First-principles data

| formula | symmetry | case | method | remark | surface energy [J/m2] |
|---|---|---|---|---|---|
| AgGaO2(11-20) surface | P3m1 | film 9.3 angstroms in thickness | DFT-PBE | doubtful: it includes the strain energy of another functional's geometry | -0.57 |